Pb3Sn2Se2S3 (space group C2/m, monoclinic) | DFT-r2SCAN | mean S–neighbor distance (6 nearest neighbors): 2.971 Å | mean Se–neighbor distance (6 nearest neighbors): 3.043 Å
MgPb4SnSe4S2 (space group P2/m, monoclinic) | DFT-PBE | mean S–neighbor distance (6 nearest neighbors): 2.963 Å | mean Se–neighbor distance (6 nearest neighbors): 3.035 Å
LiSbS2 (space group C2/c, monoclinic) | DFT-PBEsol | mean S–neighbor distance (6 nearest neighbors): 2.700 Å
SnBi2SeS2 (space group Immm, orthorhombic) | DFT-PBE | mean S–neighbor distance (6 nearest neighbors): 2.975 Å
MgPb4SnSe2S4 (space group Pm, monoclinic) | DFT-PBE | mean S–neighbor distance (6 nearest neighbors): 2.958 Å | mean Se–neighbor distance (6 nearest neighbors): 3.020 Å
Pb4SnS5 (space group C2/m) | DFT-PBEsol | mean S–neighbor distance (6 nearest neighbors): 2.935 Å